Crystal & Space group & Case & Functional & Remark & Result \\
\hline
InAl3Sb2P2 & P3m1 & +1.5% uniaxial strain along [1-100], other dimensions held & HSE06 & - & computed band-gap energy 0.71 eV \\
AgSbF6 & R-3 & - & r2SCAN & doubtful: it relaxed to a cell whose proportions differ from the given one's by over 8% & θ$_D$ from the mean sound velocity 142.2 K \\
rhombohedral SnCu$_3$Sr$_2$ & No. 166 & - & PET-OMat-S (machine-learned potential) & - & bulk elastic modulus 51 GPa \\
Sr4Ag & Pm-3m & - & PBEsol & - & lowest zone-centre optic mode frequency (negative when imaginary) 41.27 1/cm; EPC constant λ 0.116; conduction-electron mean free path at 300 K 19.74 nm \\
orthorhombic V$_2$ZrC & No. 63 & - & r2SCAN+SOC & - & average volume per atom 12.8 A^3/atom \\
orthorhombic Al$_3$As$_2$P & No. 44 & - & r2SCAN & - & formation enthalpy -0.67 eV/atom \\
tetragonal ordered SrGe$_{0.5}$Si$_{0.5}$N$_2$ & No. 82 & - & r2SCAN+D3(BJ) & - & harmonic mean of the directional hole effective masses 1.313 m₀ \\
rhombohedral TiInAlZnO$_6$ & No. 146 & - & MACE-MPA-0 (machine-learned potential) & - & G$_H$ 59.79 GPa; modulus of elasticity (Hill average) 156.0 GPa; C11 240.7 GPa; C12 109.0 GPa; C13 65.14 GPa; C33 239.5 GPa \\